At the r2SCAN+rVV10 level, B on Mo's site in 2H-MoTe2 (P63/mmc) shows a Bader charge of the B atom (defect charge +1) of -0.04 e and a Bader charge of the B atom (defect charge -2) of -0.04 e. According to r2SCAN, a substitutional boron impurity at the oxygen site in B-tantalum pentoxide (C2/c) (8f Wyckoff site, 2 Ta neighbours, mean distance 1.92 Å) (remark: this charge state isn't settled) has a Bader charge of the B atom (defect charge -1) of 0.02 e.